NbAs3O8 in Pc by r²SCAN => calculated bandgap energy 2.24 eV
V5InC2 in Immm by r²SCAN => G-modulus 104 GPa, E 267 GPa
MnP-type MoAs in Pnma by phonons alone in r²SCAN, at 300 K => electron MFP at 300 K (r²SCAN, incl. SOC correction if any) 3.7 nm, phonon-limited electrical resistivity at 300 K (r2SCAN, including any spin-orbit correction) 56.51 μΩ-cm
Rb2TiTeS2 in Cmcm, (001) surface plane by r²SCAN+rVV10 => surface energy 0.33 J m⁻²
Al2SnO5 in P-1 by r²SCAN => volume 10.6 Å^3/atom
α-PbBiVO5, (1-10) surface plane by r²SCAN => surface energy 0.28 J m⁻²
Ca5Ag2Bi in I4/mcm by r²SCAN => bulk elastic modulus 33 GPa
barium orthotitanate in P2_1/c by DD-r²SCANH with spin-orbit coupling => calculated bandgap energy 7.03 eV